Q: What does r²SCAN+rVV10 give for orthorhombic SrHfO3(001) grown on cubic NiAl(110) (remark: this method missed its lab check)?
A: The out-of-plane static dielectric constant of the film is 26.4.

Task: estimate the r²SCAN+rVV10 result for cubic BN(110) grown on cubic NiSi2(110) (remark: this method missed its lab check).
Answer: out-of-plane static dielectric constant of the film 7.13

Q: What does r²SCAN+rVV10 give for tetragonal ZrSiO4(110) grown on hexagonal Ti(10-10) (remark: this method missed its lab check)?
A: The out-of-plane static dielectric constant of the film is 12.5.

Q: What does r²SCAN+rVV10 give for P42/nmc ZrO2(101) on Fm-3m Pd(111) (remark: it rests on a soft mode; this method missed its lab check)?
A: The out-of-plane static dielectric constant of the film is 47.6.

Task: estimate the r²SCAN+rVV10 result for cubic SrF2(110) grown on cubic Cu(110) (remark: this method missed its lab check).
Answer: out-of-plane static dielectric constant of the film 6.40

Q: What does r²SCAN+rVV10 give for Pca21 HfO2(100) on P42/mnm MoO2(001) (remark: this method missed its lab check)?
A: The out-of-plane static dielectric constant of the film is 18.5.

Task: estimate the r²SCAN+rVV10 result for trigonal GeO2(10-10) grown on cubic Ir(111) (remark: this method missed its lab check).
Answer: out-of-plane static dielectric constant of the film 6.43

Q: What does r²SCAN+rVV10 give for orthorhombic CaZrO3(100) grown on cubic Ir(100) (remark: this method missed its lab check)?
A: The out-of-plane static dielectric constant of the film is 27.8.

Q: What does r²SCAN+rVV10 give for hexagonal Si3N4(0001) grown on GaSe monolayer (remark: this method missed its lab check)?
A: The out-of-plane static dielectric constant of the film is 7.78.

Task: estimate the r²SCAN+rVV10 result for orthorhombic SrHfO3(010) grown on hexagonal WN(10-12) (remark: this method missed its lab check).
Answer: out-of-plane static dielectric constant of the film 28.7

Q: What does r²SCAN+rVV10 give for trigonal La2O3(0001) grown on W(111) (Im-3m) (remark: this method missed its lab check)?
A: The out-of-plane static dielectric constant of the film is 25.2.

Task: estimate the r²SCAN+rVV10 result for P-3m1 Ca(OH)2(0001) on Fm-3m Ni(111) (remark: this method missed its lab check).
Answer: out-of-plane static dielectric constant of the film 4.34

Q: What does r²SCAN+rVV10 give for tetragonal HfO2(001) (distorted by relaxation) grown on W(100) (Im-3m) (remark: this method missed its lab check)?
A: The out-of-plane static dielectric constant of the film is 18.3.

Q: What does r²SCAN+rVV10 give for cubic LaAlO3(110) grown on cubic HfN(100) (remark: carriers leaked into the film; this method missed its lab check)?
A: The out-of-plane static dielectric constant of the film is 29.7.

Task: estimate the r²SCAN+rVV10 result for tetragonal TeO2(101) grown on hexagonal Co(10-11) (remark: this method missed its lab check).
Answer: out-of-plane static dielectric constant of the film 22.2

Task: estimate the r²SCAN+rVV10 result for monoclinic Y2SiO5(11-1) grown on hexagonal Ru(10-11) (remark: this method missed its lab check).
Answer: out-of-plane static dielectric constant of the film 11.5